We ran PET-OMAD-S (machine-learned potential) on SrRh2P2 (strontium rhodium phosphide) (I4/mmm) and found that its polycrystalline shear modulus in the Voigt-Reuss-Hill approximation is 36.64 GPa, its E_Hill is 95.66 GPa, its elastic constant C11 is 181.5 GPa, its elastic constant C12 is 83.26 GPa, its elastic constant C13 is 49.50 GPa and its elastic constant C33 is 83.94 GPa.
When CdZn5STe4Se (Cm) is calculated with PET-OMAD-S (machine-learned potential), the polycrystalline shear modulus in the Voigt-Reuss-Hill approximation is 23.19 GPa, the E_Hill is 60.49 GPa, the max. Γ phonon freq. (computed cell) is 292.5 1/cm, the mixing enthalpy with respect to Cm CdZn5SSe5 and Cm CdZn5STe5 is 10.41 meV/atom, the Poisson's ratio from the Hill-averaged bulk and shear moduli is 0.304 and the longitudinal wave speed cL in a polycrystal is 3.849 km/s.
When TaNbAs2P2 (Cm) is calculated with r²SCAN, the polycrystalline shear modulus in the Voigt-Reuss-Hill approximation is 109.2 GPa, the E_Hill is 264.3 GPa, the Poisson's ratio from the Hill-averaged bulk and shear moduli is 0.211, the longitudinal wave speed cL in a polycrystal is 6.147 km/s, the shear sound speed (polycrystalline) is 3.722 km/s and the ΘD (elastic) is 475.8 K.
When Ba3ZnCdSb4 (barium zinc cadmium antimonide) (Cm) is calculated with GGA-PBEsol, the polycrystalline shear modulus in the Voigt-Reuss-Hill approximation is 20.46 GPa, the E_Hill is 51.64 GPa, the max. Γ phonon freq. (computed cell) is 172.5 1/cm, the mixing enthalpy with respect to C2/m Ba3Zn2Sb4 and C2/m Ba3Cd2Sb4 is 5.784 meV/atom, the Poisson's ratio from the Hill-averaged bulk and shear moduli is 0.262 and the longitudinal wave speed cL in a polycrystal is 3.243 km/s.
When the Hf-Ti-Ir-Zn compound HfTiIr4Zn2 (P4/mmm) is calculated with PET-OMat-S (machine-learned potential), the polycrystalline shear modulus in the Voigt-Reuss-Hill approximation is 88.82 GPa, the E_Hill is 233.7 GPa, the elastic constant C11 is 346.6 GPa, the elastic constant C12 is 108.7 GPa, the elastic constant C13 is 175.9 GPa and the elastic constant C33 is 283.7 GPa.
When Sc4Se3SCl4 (Fmm2) is calculated with rVV10, the polycrystalline shear modulus in the Voigt-Reuss-Hill approximation is 18.38 GPa, the E_Hill is 46.46 GPa, the max. Γ phonon freq. (computed cell) is 312.4 1/cm, the mixing enthalpy with respect to Pmmn ScSCl and Pmmn ScSeCl is 3.734 meV/atom and the Poisson's ratio from the Hill-averaged bulk and shear moduli is 0.264.
When the V-Ti-W compound VTi2W3 (P4/mmm) is calculated with MACE-MPA-0 (machine-learned potential), the polycrystalline shear modulus in the Voigt-Reuss-Hill approximation is 43.97 GPa, the E_Hill is 122.0 GPa, the elastic constant C11 is 260.4 GPa, the elastic constant C12 is 150.8 GPa, the elastic constant C13 is 142.3 GPa and the elastic constant C33 is 232.1 GPa.
When LaY2Tl3Se6 (lanthanum yttrium thallium selenide) (C2/m) is calculated with SevenNet-l3i5 (machine-learned potential), the polycrystalline shear modulus in the Voigt-Reuss-Hill approximation is 17.99 GPa, the E_Hill is 46.62 GPa, the max. Γ phonon freq. (computed cell) is 157.3 1/cm, the mixing enthalpy with respect to R-3m LaTlSe2 and R-3m YTlSe2 is 3.788 meV/atom, the Poisson's ratio from the Hill-averaged bulk and shear moduli is 0.295 and the longitudinal wave speed cL in a polycrystal is 3.132 km/s.
We ran MACE-MPA-0 (machine-learned potential) on the Al-Nb-Mo compound AlNb2Mo3 (Cmmm) and found that its polycrystalline shear modulus in the Voigt-Reuss-Hill approximation is 59.11 GPa, its E_Hill is 162.1 GPa, its Poisson's ratio from the Hill-averaged bulk and shear moduli is 0.371, its longitudinal wave speed cL in a polycrystal is 5.836 km/s, its shear sound speed (polycrystalline) is 2.643 km/s and its ΘD (elastic) is 349.4 K.
We ran MACE-MPA-0 (machine-learned potential) on AcLaTl2Se3S (Pm) and found that its polycrystalline shear modulus in the Voigt-Reuss-Hill approximation is 16.22 GPa, its E_Hill is 40.68 GPa, its max. Γ phonon freq. (computed cell) is 197.3 1/cm, its mixing enthalpy with respect to P2/m AcLaTl2Se4 and P2/m AcLaTl2S4 is 2.016 meV/atom, its Poisson's ratio from the Hill-averaged bulk and shear moduli is 0.254 and its longitudinal wave speed cL in a polycrystal is 2.758 km/s.
When SrMg2InZn (I4mm) is calculated with PET-OMAD-S (machine-learned potential), the polycrystalline shear modulus in the Voigt-Reuss-Hill approximation is 11.29 GPa, the E_Hill is 30.72 GPa, the elastic constant C11 is 39.17 GPa, the elastic constant C12 is 37.25 GPa, the elastic constant C13 is 30.59 GPa and the elastic constant C33 is 57.31 GPa.
When the Zr-Ta compound ZrTa (P4/nmm) is calculated with EAM (force field), the polycrystalline shear modulus in the Voigt-Reuss-Hill approximation is 50.12 GPa, the E_Hill is 135.3 GPa, the elastic constant C11 is 202.0 GPa, the elastic constant C12 is 133.7 GPa, the elastic constant C13 is 130.4 GPa and the elastic constant C33 is 167.5 GPa.